Simulation summary

compound	symmetry	functional	calculated minimum vertical band gap [eV]
InN4Sc2Y	R-3m	HSE06 hybrid DFT	2.670